DD-PBE0 run on hydrogen interstitial (H_i) in a-InGaZnO4 quenched at a rate of 270 K/ps, independent structural model 6 with 168 atoms (remark: a learned potential made the glass; the activation energy is too high, to judge by measurements) finished: percolation threshold energy for long-range hopping above the most stable site, charge state +1 = 1.40 eV
r2SCAN with semicore states run on amorphous indium gallium zinc oxide with an atomic ratio of In:Ga:Zn = 4:2:3, In atom (bonded to 6 O at 2.10 to 2.32 Å) (the higher in coupling of 2 such), quenched, defect-free, sample ID 5 (remark: such values missed their lab check, which had only other elements; a learned potential made the glass) finished: ¹¹⁵In C_Q = -168 MHz
r2SCAN on r2SCAN+rVV10 geometries run on amorphous SiO2 with a surface OH density of 4.1 nm⁻², F atom (bonded to Ta; F-Ta 1.84 Å) of intact adsorbed TaF5, adsorbed at an areal density of 0.69/nm² (remark: one small patch, and a learned potential made the glass; the surface is metastable, as it has a lower form) finished: ground-state Bader charge of F = -0.61 e, final-state partial charge on F from Bader analysis, including the charge of the core hole = 0.08 e, Bader electrons gained by the adsorbate upon core-hole creation (overestimates the charge transfer) = 0.12
RPBE run on single Mo adatom on the Co(0001) surface alloy with 25 at.% Pb in the outermost layer (remark: the same calculation in r2SCAN+rVV10 missed its lab check on metal adatoms; the adatom is metastable, as it's lower once it enters or rearranges the surface; the added element's arrangement is assumed) finished: atomic adsorption energy with respect to the isolated atom (negative means binding) = -3.349 eV
ωB97X-D3(BJ) run on gaseous WH2Cl3⁻, triplet, anion of: trichlorodihydridotungsten finished: W Hirshfeld charge = 0.22 e, Hirshfeld q_min(H) = -0.17 e, most positive hydrogen Hirshfeld atomic charge = -0.12 e, Hirshfeld q_min(Cl) = -0.38 e, most positive chlorine Hirshfeld atomic charge = -0.27 e, integrated spin density on the W atom (Hirshfeld partitioning) = 1.66
r2SCAN on r2SCAN+rVV10 geometries run on BPSG (Si28B6P4O75 model, Si:B:P = 14:3:2), reaction B-O + HCl → B-Cl + H-O of one molecule with one B-O bond, attack on B with 3 O ligands, at one bond of length 1.37 Å selected for a low TS, leaving O attached to 1 B and 1 Si at 118° relative to the bond (remark: the same calculation in r2SCAN+rVV10 missed its lab check on reaction energies; the glass is a bond-switching model; the attacked bond doesn't fully break) finished: reaction energy ΔE referenced to the isolated molecule and the bare glass, negative if favorable = 0.65 eV
r2SCAN+rVV10 run on Pca2_1 ZrO2 (101) slab in vacuum (8 cation layers), bulk P along [001], 3 surface oxygen per face per 37 Å² cell replaced, each by 2 fluorine atoms (remark: not checked against measurements; it may have no barrier to the lower form; only metastable) finished: average bond length of 3-fold coordinated O at the negative polar surface = 2.12 Å, average Bader charge of O bonded to 3 cations at the negative polar face = -1.29 e
r2SCAN-D4//ωB97X-D3(BJ) run on the gas-phase dissociative electron attachment e⁻ + CBrI3 → CBrI2 + I⁻ (remark: not checked against measurements) finished: thermochemical threshold at 0 K = -1.64 eV
r2SCAN on r2SCAN+rVV10 geometries run on (11-20) 180° domain wall in wurtzite Al0.667Sc0.167Ga0.167N, armchair inversion domain wall, one random 240-site supercell (remark: not checked against measurements) finished: domain wall energy per unit area = 255 mJ/m², average Peierls-type barrier for one-step motion of a flat domain wall = 255 mJ/m²
PBEsol on r2SCAN+rVV10 geometries run on short-circuited TiN(111)/Al0.67Sc0.33N(0001)/TiN(111) capacitor with a wurtzite film and Ti-terminated electrodes, 8 cation planes thick, ordered alloy with zigzag chains of the rarer cation, rock-salt TiN strained to fit the film, abrupt single-domain model, with 1/3 N removed for each outermost cation at its top interface, polarized toward the top interface (remark: the same calculation in HSE06 missed its lab check; the electrode is strained by up to 5.6%) finished: electron SBH at the interface on the tail side of the polarization vector = 0.47 eV, electron barrier Φ_e at the interface with positive bound polarization charge = 0.40 eV, E_F − E_V at the interface that the polarisation points away from = 2.33 eV, p-type SBH (polarization into the interface) = 2.40 eV
ωB97M-V/SMD//B3LYP-D4 with no outer waters run on [MoO2(C6H4O2)(OH)(H2O)]- (solvent: water), distorted octahedral, singlet, ligand bound by 2 phenolic O; ligand, in any protonation state: catecholate finished: lowest Wiberg bond order from Mo to the ligand's phenolic O = 0.43, highest Wiberg bond order from Mo to the ligand's phenolic O = 0.61, lowest Mo–oxo Wiberg bond index = 1.64, max WBI(Mo–O_oxo) = 1.65, Mo–OH Wiberg bond index = 0.74, Wiberg bond index between molybdenum and the aqua ligand = 0.11
B2GP-PLYP-D3(BJ)//ωB97X-D3(BJ) run on reaction YI2(OH)(g) + e⁻ → YI2⁻(g) + OH(g) (remark: not checked against measurements) finished: thermochemical threshold at 0 K = 3.78 eV
PBEsol + Boltzmann transport with a constant relaxation time run on AlHf2 [I4/mcm], r2SCAN-optimized geometry (remark: the same calculation in r2SCAN missed its lab check on Hall coefficients for a constant mean free path; so anisotropic that a polycrystal's value can lie far from the mean) finished: ordinary R_H (B ∥ a, B → 0, 295 K) = 1.55 ×10⁻¹⁰ m³/C, low-field ordinary Hall coefficient R_H at 295 K for B ∥ c = 6.02 ×10⁻¹⁰ m³/C, ordinary Hall coefficient R_0 in the weak-field limit at 295 K, averaged over directions (negative for electron-like carriers) = 3.04 ×10⁻¹⁰ m³/C
transition-state theory on optB88-vdW//r2SCAN+rVV10 (no better than guessing on published processes) run on clean Ru(0001) vs. amorphous SiO2 with 4.1 OH/nm², initial uptake of bis(cyclopentadienyl)ruthenium after the inhibitor acetylacetone (enol) (100 Pa; a full layer wherever it stays), precursor gas at 10 Pa (remark: r2SCAN+rVV10 missed its lab check on sticking probabilities; first steps on ideal surfaces, not a film's selectivity; one patch of a glass that a learned potential made; the slab has a lower form; this approach missed its lab check on selectivity; uptake on Ru(0001) may be too high) finished: log10 of the ratio of the uptake rate on Ru(0001) to that on SiO2 at 150 °C = 5.1, log10 of the ratio of the uptake rate on Ru(0001) to that on SiO2 at 250 °C = 3.2, log10 of the ratio of the uptake rate on Ru(0001) to that on SiO2 at 350 °C = 1.9
HSE06 on r2SCAN+rVV10 geometries run on the 180° domain wall on (100) in polar orthorhombic (Pca21) Hf0.5Zr0.5O2, with the tetragonal pattern reversed and the polar layers in register, cations ordered in planes that alternate along c (remark: not checked against measurements) finished: domain wall energy per unit area = 313.1 mJ/m², wall-migration barrier for the entire wall advancing one step, each O staying in its own cation tetrahedron = 873.4 mJ/m²
ωB97M-V//ωB97X-D3(BJ) run on gas-phase dipolar dissociation e⁻ + SiCl → Si⁺ + Cl⁻ + e⁻ (remark: not checked against measurements) finished: thermochemical threshold at 0 K = 8.78 eV
r2SCAN run on Be-doped wurtzite ZnO with Be on 8.33% of cation sites, zero external stress, random alloy modelled by one Zn44Be4O48 SQS, no domain walls (remark: not checked against measurements) finished: elastic modulus C11 = 219 GPa, elastic modulus C12 = 128 GPa, elastic modulus C13 = 113 GPa, elastic modulus C33 = 232 GPa, elastic modulus C44 = 43 GPa
PBEsol ΔSCF on r2SCAN+rVV10 geometries run on hydroxylated α-Al2O3 (0001) facet with bridge-bonded OH at a surface concentration of 15.3/nm², Hf atom (in Cl2Hf; bonded to 2 Cl, and to 4 O of the surface) of the adsorbed product of the step O-H* + O-HfCl3* → (O)2HfCl2* + HCl (earlier: HfCl4 binds at O-H and loses Cl as HCl), adsorbed at an areal density of 0.73/nm² (remark: its lab check passed, but had no case like this; its calibration, in a metal, may not carry over; the product may have lower forms; less sure for a transition metal in a compound) finished: Hf 4f7/2 XPS binding energy referred to the vacuum level of the surface before adsorption and calibrated to a single measured peak = 20.18 eV
rev-vdW-DF2 run on W in place of one Ti atom 4.2 Å below the TiN(100) surface finished: height of the tungsten atom over the uppermost atoms of the pristine surface = -4.20 Å, shift of W from its lattice site = 0.04 Å, shortest d(W–N) = 2.13 Å, Bader net atomic charge Q(W) = 1.65 e, max. host atom displacement = 0.07 Å
CCSD(T)//ωB97X-D3(BJ) run on the gas-phase dissociation RuH2(CO) → RuH2 + CO (remark: not checked against measurements) finished: 0 K bond dissociation energy = 2.52 eV
r2SCAN+rVV10 run on Sn(NMe2)4 adsorbed on bare rutile SnO2(110), coverage 0.78 per nm², intact finished: Bader charge on the adsorbate (net, positive for electron loss) = 0.31 e, adsorption-induced vacuum level shift = -1.72 eV
RPBE//rev-vdW-DF2 run on MoO2(C2H5)F adsorbate on Mo(110) (remark: the same calculation in rev-vdW-DF2 missed its lab check; some starts fell apart, so it may be short-lived) finished: E_form (ref. Mo(s), CH4(g), HF(g), H2O(g), H2(g)) = -0.67 eV
PBE0-D3(BJ)//ωB97X-D3(BJ) run on dissociation of gaseous Nb(OH)2 into Nb(OH) and OH (remark: not checked against measurements) finished: 0 K bond dissociation energy = 5.37 eV
HSE06 run on cubic In2O3, Zr-on-In substitution (ZrIn), In site with C2 symmetry, charge state +1 finished: Zr–O distance to the 2 nearest O neighbors = 2.07 Å, stretching force constant between zirconium and each of its 2 nearest oxygen atoms = 6.8 eV/Å², zirconium–oxygen separation for the 3rd to 4th closest neighbouring oxygen atoms = 2.10 Å, Zr–O stretching force constant for the 3rd to 4th nearest O atoms = 6.1 eV/Å², Zr–O distance (5th to 6th nearest O atoms) = 2.19 Å, bond-stretching force constant k between Zr and its 5th through 6th closest O atoms = 3.2 eV/Å²
rev-vdW-DF2 run on CH(ad) + O(ad) → C(ad) + OH(ad) on (111)-oriented Rh finished: transition-state C–H bond length for the bond being broken = 1.35 Å, H-O separation at the saddle point for the nascent bond = 1.33 Å, imaginary frequency of the transition state (magnitude, rigid slab) = 1653 cm⁻¹, q_ads(TS), net Bader charge = -0.92 e, zero-point energy contribution to the forward activation barrier = -0.13 eV
r2SCAN with HSE06 band edges run on HfZrO4 [Cmmm], Fe on Hf's site (remark: a further charge may be stable; this method missed its lab check) finished: max. stable charge state q = 1 e
LC-ωPBE-D3(BJ)/SMD//B3LYP-D4 run on aqueous cleavage of the Si-O bond of SiH2(SiH3)-OH (a cluster model of silicon) by HF with H3O⁺, 1 M pre-complexed etchant, +3 explicit H2O, associative route (remark: this method missed its lab check; no saddle was found, so a constrained structure stands in for it) finished: G(TS2) − G(separated reactants) for the Si–O bond-breaking step at 25 °C = 17.6 kJ/mol
rev-vdW-DF2 run on NH2/NH-terminated β-Si3N4(0001) (6.0 NH2 nm⁻², 6.0 NH nm⁻²), band of the N-H stretch of hydrogen-bonded NH2 bonded to two Si (the higher in wavenumber of 2 such; one mode per cell) at the reacting site after the step N-H* + MoCl5 → N-MoCl4* + HCl, cell area 1.5 nm² (remark: not checked against measurements; the product may have lower forms) finished: infrared intensity per cell for polarization perpendicular to the surface = 99 km/mol
PBE0-D3(BJ)/SMD//B3LYP-D4 with 12 explicit outer waters run on dissociation of [Ga(C2H7NO)(H2O)4]³⁺ into [Ga(C2H7NO)(OH)(H2O)3]²⁺ and H⁺ in water, ligand, in any protonation state: ethanolamine (remark: the same calculation in ωB97M-V/SMD missed its lab check; the method's mean absolute error on like measurements is 2.2 log units) finished: −log K_a at 25 °C = 1.5
r2SCAN run on W-W contact between bcc (110) faces with interfacial O at 45.8 at/nm², bottom layer named first, in-plane close-packed directions parallel (remark: an idealized interface; a lower structure may exist) finished: q_Bader(O), interlayer average = -1.06 e, closest O-W approach = 1.67 Å
r2SCAN+rVV10 run on a-SiC:H with 42 at.% H (modeled as Si40C44H60), reaction Si-H + H2O → Si-OH + H2 of one molecule with one Si-H bond, single 1.48 Å bond chosen as typical, d(Si–H) = 1.48 Å and d(Si–C) = 1.87, 1.89, 1.90 Å at the attacked Si, leaving H coordinated to 1 Si (remark: the glass is a bond-switching model) finished: ΔZPE of the pre-reaction complex (vs. free molecule + bare glass) = 0.06 eV, reaction zero-point correction ΔZPE (vs. free gas and empty glass, by-product outgassed) = -0.16 eV
HISS run on monoclinic HfO2, Ru-on-Hf substitution (RuHf), spin state with total moment 0 μB for defect charge -2 and 1 μB for defect charge -3 (remark: a lower electronic state was found; one charge is never the lowest (negative U); such values missed their lab check) finished: Franck–Condon relaxation energy in charge state -2 after a vertical transition from charge state -3 = 2.76 eV